Calculated properties

[r²SCAN, against HSE06's band edges] HgZn3Te4 in I-42m, interstitial H: defect's donor level, below the conduction-band bottom = 0.49 eV, defect's acceptor level, above the valence-band top = 1.06 eV, defect's deepest level, from the nearer band edge = 0.49 eV, formation energy of interstitial H⁺ at the valence-band top = 1.03 eV